DFT results

GGA-PBEsol predicts that the (110) surface plane of Y-Pd-Cu compound Y3PdCu2 (space group P4/mmm, no. 123) (slab thickness = 7.3 Å) has a near-Fermi-level density of states (DOS, window half-width ≈ 0.2 eV) of 0.824 states/eV per atom.
r²SCAN predicts that a (101)-oriented Ra2TeH2 surface (space group I4/mmm, no. 139) (slab thickness = 8.5 Å) has an ionisation energy of 2.85 eV.
HSE predicts that GaZn2NO2 (space group Cmc21, no. 36) has a theoretical bandgap energy of 2.60 eV.
GGA-PBEsol gives substitutional Al on the Si site in calcium manganese ruthenium silicide CaMnRuSi2 (space group I-4m2, no. 119) (1/10 substitution) a ΔE_sub of 1.33 eV.
r²SCAN predicts that AlTlAgCuS4 (space group I-4, no. 82) has a mass per unit volume of 5.084 g/cm^3, a mean distance to the closest neighbouring atom of 2.344 Å, a cell parameter a of 5.682 Å, a c-axis lattice parameter of 10.74 Å, an average bond length from Ag to its 4 closest atoms of 2.552 Å and an average bond length from Cu to its 4 closest atoms of 2.302 Å.
BLYP predicts that Fe substituting for Cr in C15 NbCr2 (space group Fd-3m) (1 in 16) (remark: doubtful: it includes the strain energy of another functional's geometry) has a ΔE_sub of 0.01 eV.
GGA-PBEsol gives a (001)-oriented cesium ozonide surface (space group P21/c, no. 14) (slab thickness = 3.9 Å) (remark: doubtful: the cells may differ in a second way, such as a distortion that only some of them made, so their differences needn't come from the stated change) an electron affinity of 3.53 eV.
HSE gives substitutional N on the S site (site 5 of 6) in cadmium mercury zinc sulfide Cd3HgZn2S6 (space group P3m1, no. 156) (1/18 substitution) (remark: doubtful: it includes the strain energy of another functional's geometry) a ΔE_sub of 4.57 eV.